First-principles data

Within r2SCAN+rVV10, a 4-atom tantalum cluster supported on bare β-Si3N4(0001) (lowest form found, unreacted with the surface) (remark: this method missed its lab check; an atom lies within the surface; the intact adatom is only metastable; rests on an intact structure that is metastable against reacting with the surface; the surface is metastable, as it has a lower form) is found to have an island binding energy per atom with respect to well-separated adatoms (> 0 if bound) of -0.68 eV and a single-atom removal energy, referenced to an isolated adatom on the surface of -0.72 eV.